First-principles data

At the r2SCAN ΔSCF on r2SCAN+rVV10 geometries level, an N atom (in C10H31N5Ta, which has no bond to the surface; bonded to H, 2 C and Ta) of reacted Ta(NMe2)5 (turned into C10H31N5Ta (with H from the slab, with no bond to the surface)) on Ru(0001), with a full layer of H in fcc hollows (coverage 0.99 per nm²) (remark: not checked against measurements; other products may be lower) shows an initial-state part of the N 1s shift (relative to N bonded to 2 C and Ta in gaseous Ta(NMe2)5, the mean over its unlike such atoms, after adding the adsorbate-free surface's work function) of 3.93 eV.
According to scalar-relativistic ωB97M-V, an isolated pair of neutral He and Cr atoms (lowest electronic state found, relative to the separate atoms) (remark: not checked against measurements) has an energy relative to the separated atoms at R = 1.2 Å of 5.028 eV, an energy relative to the separated atoms at R = 1.3 Å of 3.311 eV, an energy relative to the separated atoms at R = 1.4 Å of 2.268 eV, an energy relative to the separated atoms at R = 1.5 Å of 1.644 eV, an energy relative to the separated atoms at R = 1.6 Å of 1.175 eV and an energy relative to the separated atoms at R = 1.8 Å of 0.662 eV.
At the harmonic transition-state theory on r2SCAN+rVV10//rev-vdW-DF2 level, the reaction Al(C2H5)(MeCp)* → Al(MeCp)* + C2H5* on Al/Sc-terminated Al3Sc(111) (remark: the same calculation in rev-vdW-DF2 missed its lab check on barriers) shows a 200 °C forward rate constant, log10(k/s⁻¹) of 6.4, a 300 °C forward rate constant, log10(k/s⁻¹) of 7.5, a 400 °C forward rate constant, log10(k/s⁻¹) of 8.2 and a log10 of the backward rate constant in site⁻¹ s⁻¹ at 300 °C and unit coverages of 4.6.
At the r²SCAN level, Dy-doped wurtzite GaN with Dy on 33.3% of cation sites (zero pressure, one Ga32Dy16N48 SQS) (remark: not checked against measurements) shows a cell parameter a of 3.402 angstrom and a c lattice parameter of 5.335 angstrom.
At the r2SCAN on r2SCAN+rVV10 geometries level, a surface Ga atom (bonded to 3 O; 0.4 Å below the surface's top heavy atom; one of 4 alike) of pristine β-Ga2O3(010) (remark: the surface is metastable, as it has a lower form) shows a Bader charge on Ga in the ground state of 1.80 e and a Bader charge of Ga with the core hole (hole charge included) of 2.15 e.
According to PBE0-D3(BJ)//ωB97X-D3(BJ), the gas-phase dissociative ionization e⁻ + ZrCl4(NHMe2) → ZrCl4⁺ + HNMe2 + 2 e⁻ (remark: not checked against measurements) has a thermodynamic energy threshold E_thr at 0 K of 12.18 eV.
At the RPBE on r2SCAN geometries level, the recoil ejection of F from the surface of initially clean TiN(100) surface with F added to a coverage of 1.4 × 10¹⁴ cm⁻² (outermost F atom with 1 F-Ti bond to the surface, recoil along the outward surface normal, 0.71 nm² cell, 0 K) (remark: not checked against measurements) shows a ΔE for removal of neutral F to infinity (all atoms frozen) of 5.75 eV.
According to CCSD(T)//ωB97X-D3(BJ), gaseous NiO (name: nickel monoxide) has an IE_ad of 9.19 eV.